First-principles data

ordered Na0.5Li0.5SbF6 (R-3m, No. 166), +0.8% isotropic strain within the (10-10) plane | PET-OMat-S (machine-learned potential) | energy difference ΔE with respect to the unstrained lattice: 0.253 meV/atom | average of the two in-plane principal stresses (tension taken as positive): 0.293 GPa
zinc-blende indium(III) arsenide, [001], [110] shear strain component = +4.5% | GFN1-xTB (tight binding) | energy difference ΔE with respect to the unstrained lattice: 3.307 meV/atom | shear stress σs: 0.852 GPa
ordered Zn0.5Hg0.5S0.5Se0.5 (R3m, No. 160), uniaxial [11-20] strain of -2% | Stillinger-Weber (force field) | energy difference ΔE with respect to the unstrained lattice: 2.268 meV/atom | uniaxial stress (+ tensile, − compressive): -1.468 GPa
PtSi4 (P4/nbm), -4.5% uniaxial strain along [100] | MACE-MPA-0 (machine-learned potential) | energy difference ΔE with respect to the unstrained lattice: 13.36 meV/atom | uniaxial stress (+ tensile, − compressive): -5.716 GPa
β-Si3N4 (P63/m), +2.25% uniaxial strain along [0001], other dimensions held | DFT-PBE | energy difference ΔE with respect to the unstrained lattice: 8.333 meV/atom | uniaxial stress (+ tensile, − compressive): 11.06 GPa
BaAu4Bi2 (R-3m, No. 166), under biaxial strain of +2% in the (0001) plane, other dimensions fixed | PET-MAD-S 1.6 (machine-learned potential) | energy difference ΔE with respect to the unstrained lattice: 7.016 meV/atom | average of the two in-plane principal stresses (tension taken as positive): 2.069 GPa
Hg5Se2Te3 (R3m), +3% biaxial strain in the (001) plane, other dimensions held | DFT (r2SCAN) | energy difference ΔE with respect to the unstrained lattice: 17.21 meV/atom | average of the two in-plane principal stresses (tension taken as positive): 2.580 GPa
SnSSe (Cm, No. 8), under biaxial strain of +2.4% in the (100) plane, other dimensions fixed | PBE+D3(BJ) | energy difference ΔE with respect to the unstrained lattice: 8.581 meV/atom | average of the two in-plane principal stresses (tension taken as positive): 2.285 GPa
HfSnS4 (P-3m1, No. 164), uniaxial [11-20] strain of +0.8% | PET-OMAD-S+D3(BJ) (machine-learned potential) | energy difference ΔE with respect to the unstrained lattice: 0.516 meV/atom | uniaxial stress (+ tensile, − compressive): 0.988 GPa
Pt3NiAl4 (R3), -1% uniaxial strain along [1-100] | PET-MAD-S 1.6 (machine-learned potential) | energy difference ΔE with respect to the unstrained lattice: 0.797 meV/atom | uniaxial stress (+ tensile, − compressive): -1.946 GPa
gamma-trilithium arsenate, +1.5% isotropic strain within the (001) plane | DFT-PBE | energy difference ΔE with respect to the unstrained lattice: 1.656 meV/atom | average of the two in-plane principal stresses (tension taken as positive): 1.905 GPa
SrPbHf2O6 (Amm2), -1.6% uniaxial strain along [010] | PET-OMat-S+D3(BJ) (machine-learned potential) | energy difference ΔE with respect to the unstrained lattice: 2.780 meV/atom | uniaxial stress (+ tensile, − compressive): -4.010 GPa
ordered Cd0.5Zn0.5Se0.5Te0.5 (P3m1, No. 156), +1% isotropic strain within the (0001) plane | DFT-PBEsol | energy difference ΔE with respect to the unstrained lattice: 1.212 meV/atom | average of the two in-plane principal stresses (tension taken as positive): 0.799 GPa
ordered InP0.5As0.25Sb0.25 (P-4m2, No. 115), under biaxial strain of +1.5% in the (001) plane, other dimensions fixed | GFN1-xTB (tight binding) | energy difference ΔE with respect to the unstrained lattice: 4.867 meV/atom | average of the two in-plane principal stresses (tension taken as positive): 1.751 GPa
W2S3Se (Cm), +2% biaxial strain in the (100) plane, other dimensions held | DFT (LDA) (remark: doubtful: it includes the strain energy of another functional's geometry) | energy difference ΔE with respect to the unstrained lattice: 21.91 meV/atom
CuAu-ordered Al0.5In0.5As, +1.2% isotropic strain within the (001) plane | MACE-MPA-0 (machine-learned potential) | energy difference ΔE with respect to the unstrained lattice: 1.496 meV/atom | average of the two in-plane principal stresses (tension taken as positive): 0.755 GPa
CsSnIBr2 (P4/mmm), +1% uniaxial strain along [110] | DFT (r2SCAN) | energy difference ΔE with respect to the unstrained lattice: 0.276 meV/atom | uniaxial stress (+ tensile, − compressive): 0.231 GPa
In4PSb3 (P3m1), +1.6% biaxial strain in the (0001) plane | PET-OMAD-S (machine-learned potential) | energy difference ΔE with respect to the unstrained lattice: 4.448 meV/atom | average of the two in-plane principal stresses (tension taken as positive): 1.355 GPa
ordered Cd0.4Zn0.6Se0.8Te0.2 (Imm2, No. 44), under biaxial strain of +3% in the (001) plane, other dimensions fixed | PET-OMAD-S+D3(BJ) (machine-learned potential) | energy difference ΔE with respect to the unstrained lattice: 16.48 meV/atom | average of the two in-plane principal stresses (tension taken as positive): 3.315 GPa
LaSO (Cmce, No. 64), uniaxial [100] strain of -0.75% | DFT-PBEsol | energy difference ΔE with respect to the unstrained lattice: 0.375 meV/atom | uniaxial stress (+ tensile, − compressive): -0.845 GPa
HfZrO4 (P-4m2), +1.2% biaxial strain in the (001) plane | BLYP | energy difference ΔE with respect to the unstrained lattice: 5.084 meV/atom | average of the two in-plane principal stresses (tension taken as positive): 5.917 GPa
GeSiSb2O (Cc, No. 9), uniaxial [001] strain of +1% | DFT-PBEsol | energy difference ΔE with respect to the unstrained lattice: 0.259 meV/atom | uniaxial stress (+ tensile, − compressive): 0.451 GPa
nickel monoxide (NiO), two-dimensional (2D) nanosheet, under an in-plane biaxial strain of +2% | PET-OMat-S (machine-learned potential) | energy difference ΔE with respect to the unstrained lattice: 13.46 meV/atom | avg. in-plane σ2D (tension > 0): 2.728 N/m
NaBaIn2GaP4 (P-42m), -4.5% uniaxial strain along [001] | DFT-PBE | energy difference ΔE with respect to the unstrained lattice: 5.976 meV/atom | uniaxial stress (+ tensile, − compressive): -1.435 GPa